crystal	symmetry	system	lab value	method	remark	result
Sn3GeS2Se6	P-3m1, No. 164	under biaxial strain of -0.8% in the (0001) plane	-	PBE+D3(BJ)	-	strain normal to the (0001) plane 0.835 %
B2 MnPd	Pm-3m, No. 221	-	MnPd (P4/mmm): ordered moment 4.4 μB (for Mn, neutron diffraction)	PBEsol	not the ground state	density of states within about 0.2 eV of the Fermi level 0.585 states/eV per atom; spin polarisation near the Fermi level -55.24 %; largest spin moment on one atom 3.871 μB
Fe6CoPt	P4/mmm, No. 123	-1% axial strain in the [110] direction	-	EAM (force field)	-	energy relative to the unstrained cell 0.467 meV/atom; uniaxial stress, positive in tension -1.291 GPa
PtPdSi	Pm, No. 6	under biaxial strain of +2.25% in the (001) plane	-	PBEsol	-	volume 14.3 Å³/atom
InGaN2	Cm	-	-	PET-OMat-S (machine-learned potential)	-	volume 13.8 Å³/atom
GeSiO4	C2, No. 5	P = 12 GPa	-	PBE0@PBE	-	theoretical band gap 7.00 eV
W6AlSiC4	P-6m2, No. 187	using the Ti6AlSiC4 cell parameters	-	PW91	-	density of states within about 0.4 eV of the Fermi level 0.618 states/eV per atom
hexagonal-diamond germanium	-	-	Ge (Fd-3m): shear modulus 54.5 GPa (isotropic aggregate from single-crystal data), Young's modulus 141 GPa (orientation average)	SevenNet-l3i5 (machine-learned potential)	-	shear modulus (Hill average) 26.01 GPa; Young's modulus (Hill average) 67.56 GPa; energy relative to the diamond structure 11.57 meV/atom
HfWO5	Pmn2_1, No. 31	-3.6% axial strain in the [100] direction	-	HSE06@PBE	-	theoretical band gap 2.67 eV
Mg3InGaO6	R3m, No. 160	-4.5% axial strain in the [0001] direction	-	MACE-MPA-0 (machine-learned potential)	-	energy relative to the unstrained cell 12.16 meV/atom; uniaxial stress, positive in tension -6.825 GPa
GaAlP2	P3m1, No. 156	+1% axial strain in the [1-100] direction	-	r2SCAN	-	energy relative to the unstrained cell 0.911 meV/atom; uniaxial stress, positive in tension 1.428 GPa
NdNiGa4	Cmcm, No. 63	-	-	PBE	-	formation energy -0.55 eV/atom
HZO (HfZrO4)	P-4m2, No. 115	shear strain of +2.25% between the [110] and [001] directions	-	GLLB-SC	-	mean electron effective mass 1.15 m_e
cubic diamond (carbon)	-	under biaxial strain of -1% in the (001) plane	unstrained C (diamond, Fd-3m): density 3.52 g/cm³ (300 K)	PBEsol	-	density 3.608 g/cm³; mean distance to the nearest neighbour 1.531 Å; shortest distance from C to its first shell of neighbours 1.531 Å; longest distance from C to its first shell of neighbours 1.531 Å; strain normal to the (001) plane 0.267 %
beta-AgI	P63mc	-	electronic permittivity 4.2 (β (wurtzite)), refractive index 2.18 (iodargyrite, at 589 nm, anisotropic crystal)	PBEsol	doubtful	mean electronic relative permittivity 5.457; long-wavelength refractive index (mean over directions) 2.336
MgCd2ZnS4	Pm, No. 6	-	-	PBEsol	-	lattice constant a 6.542 Å; lattice constant b 3.998 Å; lattice constant c 6.955 Å; density 4.041 g/cm³; mean distance to the nearest neighbour 2.406 Å; β of the conventional cell 90.06 °